With r²SCAN, we obtain for TaNiB (Pnma) an energy liberated by reaction with solid Al of 1.11 eV per Al atom and a first-stage gravimetric Al uptake capacity of 10.8 %.
With r²SCAN with hybrid band edges, we obtain for amorphous Si0.9Al0.1O1.95 on GaN (remark: a learned potential made the glass) a valence-band offset (GaN minus Si₀.₉Al₀.₁O₁.₉₅) of 1.80 eV.
Calculations on NdPtAl₃ (No. 107) with r²SCAN yield an energy released on reaction with solid magnesium of 0.07 eV per Mg atom and a first-stage gravimetric Mg uptake capacity of 11.6 %.
Calculations on Au on a CdSe (0001) substrate with r²SCAN yield an areal energy density of the interface of 0.567 J/m2.
Calculations on the Cu₃Al (100) [Pmmn]/MgBr₂ (0001) [P-3m1] interface with r²SCAN+rVV10 yield a d_min (film–substrate) of 3.52 Å and an interface dipole Δ of 0.434 eV.
With r²SCAN+rVV10, we obtain for Im-3m Mo(100) on Fm-3m TaC(100), fit 2 a W_sep of 3.60 J/m2, a d_min (film–substrate) of 2.22 Å and a contact potential of 0.302 eV.
Calculations on YBiHf₂O₈ (No. 3) with r²SCAN yield a magnetic moment of 0.00 μ_B/atom.
Calculations on the LiH (100) [Fm-3m]/InGaZnO₄ (11-20) [R3m] interface with r²SCAN+rVV10 yield a W_sep of 0.888 J/m2, a d_min (film–substrate) of 1.75 Å and an interface dipole Δ of -0.613 eV.
Calculations on the La₂SiO₅ (010) [P2₁/c]/RbYS₂ (10-14) [R-3m] interface with r²SCAN+rVV10 yield a W_sep of 0.776 J/m2, a d_min (film–substrate) of 2.17 Å and an interface dipole Δ of 0.132 eV.
With r²SCAN+rVV10, we obtain for Fm-3m BaS(100) on Pnnm OsSb2(110) a W_sep of 0.560 J/m2, a d_min (film–substrate) of 2.66 Å and an interface dipole Δ of -1.18 eV.
With r²SCAN+rVV10 with HSE06 band edges, we obtain for P-1 Te3SeO8(001) on Pnma SnSe(100) a valence-band offset (Te₃SeO₈ minus SnSe) of -2.10 eV and a conduction-band offset (Te₃SeO₈ minus SnSe) of 0.830 eV.
Calculations on In₀.₁₂₅Ga₀.₈₇₅As₀.₁₂₅Sb₀.₈₇₅/In₀.₁₂₅Al₀.₂₅Ga₀.₆₂₅As₀.₁₂₅Sb₀.₈₇₅, coherently strained to (001)-oriented GaSb with HSE06 + SOC yield a conduction-band offset (In₀.₁₂₅Al₀.₂₅Ga₀.₆₂₅As₀.₁₂₅Sb₀.₈₇₅ minus In₀.₁₂₅Ga₀.₈₇₅As₀.₁₂₅Sb₀.₈₇₅) of 0.248 eV, a valence-band offset (In₀.₁₂₅Ga₀.₈₇₅As₀.₁₂₅Sb₀.₈₇₅ minus In₀.₁₂₅Al₀.₂₅Ga₀.₆₂₅As₀.₁₂₅Sb₀.₈₇₅) of 0.119 eV, a theoretical band gap of In₀.₁₂₅Ga₀.₈₇₅As₀.₁₂₅Sb₀.₈₇₅ of 0.404 eV and a theoretical band gap of In₀.₁₂₅Al₀.₂₅Ga₀.₆₂₅As₀.₁₂₅Sb₀.₈₇₅ of 0.771 eV.
With r²SCAN+rVV10, we obtain for the ScAs (100) [Fm-3m]/CdO (100) [Fm-3m] interface (remark: this method failed a lab check: work of separation) a W_sep of 1.21 J/m2.
With HSE06 + SOC, we obtain for GaP₀.₃₇₅Sb₀.₆₂₅/AlAs₀.₃₁₂₅P₀.₆₂₅Sb₀.₀₆₂₅, coherently strained to (001)-oriented GaAs a conduction-band offset (AlAs₀.₃₁₂₅P₀.₆₂₅Sb₀.₀₆₂₅ minus GaP₀.₃₇₅Sb₀.₆₂₅) of -0.429 eV, a valence-band offset (GaP₀.₃₇₅Sb₀.₆₂₅ minus AlAs₀.₃₁₂₅P₀.₆₂₅Sb₀.₀₆₂₅) of 1.21 eV, a theoretical band gap of GaP₀.₃₇₅Sb₀.₆₂₅ of 0.919 eV and a theoretical band gap of AlAs₀.₃₁₂₅P₀.₆₂₅Sb₀.₀₆₂₅ of 1.70 eV.
With r²SCAN+rVV10 with HSE06 band edges, we obtain for Al₂O₃ (01-12) [R-3c] on ZnO₂H₂ (101) [P2₁2₁2₁], coincidence cell 2 a valence-band offset (Al₂O₃ minus ZnO₂H₂) of 0.418 eV and a conduction-band offset (Al₂O₃ minus ZnO₂H₂) of 3.69 eV.
Calculations on the CaMg₂N₂ (0001) [P-3m1]/Ca₄As₂O (001) [I4/mmm] interface with r²SCAN+rVV10 yield a W_sep of 0.852 J/m2, a d_min (film–substrate) of 2.42 Å and an interface dipole Δ of -0.495 eV.
Calculations on P-3m1 MgI2(0001) on P-3m1 MgCl2(0001) with r²SCAN+rVV10 with HSE06 band edges yield a valence-band offset (MgI₂ minus MgCl₂) of 2.26 eV and a conduction-band offset (MgI₂ minus MgCl₂) of -0.603 eV.
With r²SCAN+rVV10, we obtain for the ScPd₃ (100) [Pm-3m]/NaI (100) [Fm-3m] interface a d_min (film–substrate) of 2.81 Å and an interface dipole Δ of 1.42 eV.
Calculations on the CrCl₃ (0001) [R-3]/NiPS₃ (001) [C2/m] interface with r²SCAN+rVV10 yield a W_sep of 0.270 J/m2, a d_min (film–substrate) of 3.66 Å and an interface dipole Δ of -0.0281 eV.
Calculations on BaSiO₃ (001) [P2₁2₁2₁] on ZnS (110) [F-43m] with r²SCAN+rVV10 with HSE06 band edges yield a valence-band offset (BaSiO₃ minus ZnS) of -1.94 eV and a conduction-band offset (BaSiO₃ minus ZnS) of 1.11 eV.
With r²SCAN+rVV10, we obtain for the PtSb (10-10) [P6₃/mmc]/Li₂Se (111) [Fm-3m] interface (remark: this method failed a lab check: work of separation) a W_sep of 0.345 J/m2.
Calculations on two-layer SbAsO₃ with r²SCAN+rVV10 yield a work of separation W_sep of 0.370 J/m2, an interlayer sliding stiffness of 34.9 GPa/nm and an interlayer gap d_gap (nucleus to nucleus) of 2.40 Å.
Calculations on SnS₂ (0001) [P-3m1] on BN (110) [F-43m] with r²SCAN+rVV10 with HSE06 band edges yield a valence-band offset (SnS₂ minus BN) of 0.681 eV and a conduction-band offset (SnS₂ minus BN) of -2.83 eV.
Calculations on Pt₂Ge on a CdSe (0001) substrate with r²SCAN yield an areal energy density of the interface of 0.910 J/m2.